Computed values

Calculations on a substitutional nitrogen dopant in Si (Δμi = 0 for all elements, relative to the elemental phases) with HSE06 (remark: not checked against measurements) yield a formation energy ΔEf with the Fermi level at the center of the bandgap of 1.89 eV, a lowest-formation-energy charge state at midgap of 0.00 e, an E_form at the VBM (q = +1) of 1.51 eV, an E_form at the VBM (q = 0) of 1.89 eV and an E_form at the VBM (q = -1) of 2.81 eV. Calculations on the phosphorus interstitial in 3C-SiC (Δμi = 0 for all elements, relative to the elemental phases) with HSE06 (remark: a lower state may be missing; not checked against measurements) yield a formation energy ΔEf with the Fermi level at the center of the bandgap of 8.07 eV, a lowest-formation-energy charge state at midgap of 2 e, an E_form at the VBM (q = +2) of 5.84 eV, an E_form at the VBM (q = +1) of 7.05 eV and an E_form at the VBM (q = 0) of 8.88 eV. Calculations on Si on Hf's site in HfO2 (Pca21) (with the pure elements as reservoirs) with rev-vdW-DF2 with HSE06 band edges (remark: not checked against measurements) yield a formation energy ΔEf with the Fermi level at the center of the bandgap of 4.58 eV and a lowest-formation-energy charge state at midgap of 0.00 e. Calculations on a ruthenium dopant on a titanium site in cubic perovskite SrTiO3 (Δμi = 0 for all elements, relative to the elemental phases) with rev-vdW-DF2 with HSE06 band edges (remark: not checked against measurements) yield a formation energy ΔEf with the Fermi level at the center of the bandgap of 6.51 eV and a lowest-formation-energy charge state at midgap of 1 e. Calculations on a tin dopant on a lead site in tetragonal perovskite PbTiO3 (Δμi = 0 for all elements, relative to the elemental phases) with rev-vdW-DF2 with HSE06 band edges (remark: not checked against measurements) yield a formation energy ΔEf with the Fermi level at the center of the bandgap of 0.05 eV and a lowest-formation-energy charge state at midgap of 0.00 e. With rev-vdW-DF2 with HSE06 band edges, we obtain for the oxygen interstitial in 3R-InSe (Δμi = 0 for all elements, relative to the elemental phases) (remark: a lower state may be missing; not checked against measurements) a formation energy ΔEf with the Fermi level at the center of the bandgap of -1.68 eV and a lowest-formation-energy charge state at midgap of 0.00 e. With r2SCAN with HSE06 band edges, we obtain for a phosphorus dopant on a scandium site in cubic Sc2O3 (site 8a, first shell 6 × O at 2.12 Å on average, μi = μi(elemental)) (remark: not checked against measurements) a formation energy ΔEf with the Fermi level at the center of the bandgap of 6.07 eV and a lowest-formation-energy charge state at midgap of 2 e. Calculations on the palladium interstitial in Al1 N1 (Δμi = 0 for all elements, relative to the elemental phases) with HSE06 (remark: a lower state may be missing; a hybrid suits this metal reservoir poorly; not checked against measurements) yield a formation energy ΔEf with the Fermi level at the center of the bandgap of 6.44 eV, a lowest-formation-energy charge state at midgap of 0.00 e, an E_form at the VBM (q = +3) of 3.11 eV, an E_form at the VBM (q = +2) of 3.33 eV, an E_form at the VBM (q = +1) of 4.65 eV and an E_form at the VBM (q = 0) of 6.44 eV. With rev-vdW-DF2 with HSE06 band edges, we obtain for Ir on In's site in zinc-blende InP (F-43m) (with the pure elements as reservoirs) (remark: not checked against measurements) a formation energy ΔEf with the Fermi level at the center of the bandgap of 1.61 eV and a lowest-formation-energy charge state at midgap of 0.00 e. Calculations on Mo on Sn's site in rutile SnO2 (P42/mnm) (with the pure elements as reservoirs) with r2SCAN with HSE06 band edges (remark: not checked against measurements) yield a formation energy ΔEf with the Fermi level at the center of the bandgap of -1.66 eV and a lowest-formation-energy charge state at midgap of 2 e. Calculations on the chlorine interstitial in In1 N1 (Δμi = 0 for all elements, relative to the elemental phases) with HSE06 (remark: an unsure finite-size correction; a lower state may be missing; not checked against measurements) yield a formation energy ΔEf with the Fermi level at the center of the bandgap of 2.46 eV, a lowest-formation-energy charge state at midgap of 1 e and an E_form at the VBM (q = +1) of 2.12 eV. With r2SCAN+rVV10 with HSE06 band edges, we obtain for a tantalum dopant on an indium site in As1 In1 (Δμi = 0 for all elements, relative to the elemental phases) (remark: not checked against measurements) a formation energy ΔEf with the Fermi level at the center of the bandgap of 1.38 eV and a lowest-formation-energy charge state at midgap of 2 e.